{"compound": "monoclinic HfO2", "space_group": "P21/c", "system": "Ca on Hf's site next to interstitial H, net spin 1 μB at charge 0 and 0 μB at charge -1", "method": "r2SCAN", "remark": "one charge is never the lowest (negative U); such values missed their lab check", "effective phonon energy ħΩ in charge state 0, along the 0/-1 configuration coordinate [meV]": 18, "Franck–Condon energy EFC in final charge state -1, from the ground-state geometry of initial charge state 0 [eV]": 1.05, "Huang–Rhys factor S for relaxation in charge state -1 from the geometry of charge state 0": 30, "effective phonon energy ħΩ in charge state -1, along the 0/-1 configuration coordinate [meV]": 29, "free-to-bound emission linewidth at 0 K (electron capture in charge state 0) [eV]": 0.58}
{"compound": "iridium", "space_group": "Fm3̄m, no. 225", "system": "(111) cleavage through a layer of interstitial He, 3.91 He per nm² or 1 per 4 primitive cells of the plane, neutral cell, cut between atomic planes 2.22 Å apart", "method": "r2SCAN", "remark": "not checked against measurements", "W_sep(with He) − W_sep(pure) per He atom for rigid cleavage [eV]": -3.55, "maximum traction under rigid separation [GPa]": 22.3, "relative shift of the maximum traction from the pure-crystal value [%]": -47.6}
{"compound": "amorphous gallium zinc oxide with an atomic Ga:Zn ratio of 1:5", "system": "O atom (bonded to 1 Ga and 2 Zn at 1.81 to 1.96 Å), defect-free, quenched sample 4", "method": "HSE06 on r2SCAN geometries", "remark": "such values missed their lab check; a learned potential made the glass", "C_Q(¹⁷O) [MHz]": 4.74}
{"compound": "Hf₂Si₂O₅N₂ glass", "system": "reaction Si-N + H2 → Si-H + H-N of one molecule with one Si-N bond, at one 1.78 Å bond picked for a low product, with the attacked Si bonded to 3 O and 1 N, and the leaving N to 3 Si at angles of 116° and 120° to the bond, at the transition state", "method": "r2SCAN+rVV10", "remark": "a learned potential made the glass", "imaginary-mode wavenumber with the rest of the host held rigid [1/cm]": 1319, "internuclear distance r between the attacked silicon and the leaving nitrogen [angstrom]": 2.07, "Si–H attack distance (target atom to the attacking atom of the molecule) [angstrom]": 1.70, "r(attacking H···transferred H) [angstrom]": 1.00, "interatomic distance between the departing N and the migrating H [angstrom]": 1.35}
{"compound": "α-cristobalite SiO₂(101) surface with 4.9 single silanol groups per nm²", "system": "band of the antisymmetric Si-C stretch of CH3 bonded to Si (mixed with the rock of CH3 bonded to Si; skeletal bend at Si bonded to two C and two O; one mode per cell) at the reacting site after the step O-H* + SiMe3(OEt) → O-SiMe2(OEt)* + CH4, 1.6 nm² cell", "method": "PBEsol", "remark": "such values missed their lab check in r2SCAN+rVV10; the product may have lower forms", "harmonic normal-mode frequency [1/cm]": 794}
{"compound": "Si(Hf) substitutional point defect at the 180° domain wall with (010) wall plane in FE orthorhombic Pca2_1 Hf₀.₅Zr₀.₅O₂", "system": "with the tetragonal pattern kept and the polar layers in register, cations ordered in planes that alternate along c, at -1% biaxial strain across the polar axis, charge 0, defect at (0, 0, 0) of the non-polar parent's cell, one defect per 53 Å² of wall", "method": "r2SCAN on r2SCAN+rVV10 geometries", "remark": "not checked against measurements; the wall slides freely from some places; the wall is held partway through a step, so it depends on the defects' spacing", "defect-to-DW binding energy (positive means attraction) [eV]": 0.925}
{"compound": "(111) surface of copper, initially bare, with 4.6 fluorine atoms added per square nanometer", "system": "recoil ejection of Cu from the surface, kick along the outward normal to the Cu atom, which has 9 Cu-Cu and 1 Cu-F bonds to the surface and lies 1.45 Å below the highest atom, 0.66 nm² cell at 0 K, one trajectory after a recoil of 5.57 eV", "method": "r2SCAN molecular dynamics", "remark": "may be off, as the trajectory didn't conserve energy well", "PE gain (t = 126.94 fs) [eV]": 4.43, "PE gain (t = 162.9 fs) [eV]": 4.71}
{"compound": "amorphous indium gallium oxide with an atomic In:Ga ratio of 2:1", "system": "O atom (bonded to 1 In and 2 Ga; 2.83 Å from the defect) at an O vacancy holding one H (charge +1; as H on metal; the missing O was bonded to 3 In and 1 Ga; nearest metals In at 2.2 Å, In at 2.2 Å, In at 2.2 Å, Ga at 2.3 Å and Ga at 4.0 Å)", "method": "r2SCAN", "remark": "such values missed their lab check; a learned potential made the glass", "C_Q(¹⁷O) [MHz]": 4.73, "quadrupolar asymmetry parameter ηQ": 0.29}
{"compound": "amorphous 1:2:1 indium-gallium-zinc oxide", "system": "nearest metal to an H on metal at an O vacancy holding two H (charge 0)", "method": "HSE06 ΔSCF on r2SCAN geometries", "remark": "not checked against measurements; a learned potential made the glass; some sites include a lasting rearrangement of the glass", "mean shift in Zn 2p core-electron binding energy (ΔCEBE) across 4 sites where the atom is zinc, measured from that element's average in the defect-free film [eV]": 0.12, "minimum Zn 2p core-level shift (CLS) across 4 Zn sites, referenced to the mean Zn binding energy in the defect-free film [eV]": -0.36, "Zn 2p core-level binding energy shift relative to the Zn average in the defect-free film (maximum over 4 sites where the atom is Zn) [eV]": 0.47, "Zn 2p binding energy shift scatter (1σ, 4 sites where the selected atom is Zn) [eV]": 0.40}
{"compound": "anatase titania", "system": "O-site N, net spin 2 μB at charge +3 and 1 μB at charge +2, in a metastable form at charge +3", "method": "r2SCAN + one-dimensional multiphonon theory with HSE06 coupling", "remark": "one charge is never the lowest (negative U); a lower electronic state was found; one vibration describes it poorly; other routes probably dominate; depends on where the coupling is taken; such values missed their lab check badly, and real capture can be far faster", "electron capture cross section by direct multiphonon emission at 300 K for the defect in charge state +3 [cm²]": 6.1e-17}
{"compound": "reaction MoCp(CO)2(NO)* → Mo(cyclo[CCHCHCHCH])(CO)2(NO)* + H* on Mo(321) precovered with 6.6 CO per nm²", "system": "1.67 nm² cell", "method": "RPBE//rev-vdW-DF2", "activation energy from the adsorbed reactant [eV]": 1.90, "transition-state level on the energy profile, with the gas-phase reactant as zero [eV]": 0.40, "change in transition-state energy from the clean surface, with both energies relative to the gas [eV]": 2.29}
{"compound": "molybdenum mononitride", "space_group": "Pnma, no. 62", "system": "F bound to the N vacancy", "method": "r2SCAN+rVV10 on rescaled r2SCAN geometries", "remark": "not checked against measurements", "common logarithm of the vacancy content per matrix atom that puts half of the F in F–vacancy complexes at 100 °C": -52.2, "common logarithm of the vacancy content per matrix atom that puts half of the F in F–vacancy complexes at 400 °C": -29.3, "common logarithm of the vacancy content per matrix atom that puts half of the F in F–vacancy complexes at 800 °C": -18.7}